Computed values

[LDA] Sn2CdZnBa4 (R-3m) (remark: doubtful: it includes the strain energy of another functional's geometry): ΔEf = -0.47 eV per atom
[MACE-MPA-0 (machine-learned potential)] BiAlO3 (R32): ΔEf = -2.03 eV per atom
[r2SCAN] La2O3 (Pbcn) (remark: doubtful: it includes the strain energy of another functional's geometry): ΔEf = -3.70 eV per atom; vs measured: La2O3 (hexagonal, P-3m1): formation enthalpy = -1794.2 kJ/mol
[PBEsol] HgZn3Te4 (P3m1) (remark: doubtful: it includes the strain energy of another functional's geometry): ΔEf = -0.30 eV per atom
[PET-OMat-S (machine-learned potential)] WSiC2 (P3m1): ΔEf = 0.22 eV per atom
[PBE+U] rhombohedral quadruple perovskite HgMn7O12: ΔEf = -1.80 eV per atom
[revPBE] TiSiO4 (C2): ΔEf = -2.78 eV per atom
[PBE] Al2LaKGe2 (Pmm2): ΔEf = -0.33 eV per atom